First-principles data

[the Wannier-Mott model (on r²SCAN's masses and permittivity)] spinel zinc indate (remark: by the Wannier-Mott model): calculated exciton binding energy Eb accounted for in the optical band gap = 0.15 eV
[the Wannier-Mott model (on r²SCAN's masses and permittivity)] cubic Ba₂InSbO₆ in No. 225 (remark: by the Wannier-Mott model): calculated exciton binding energy Eb accounted for in the optical band gap = 0.13 eV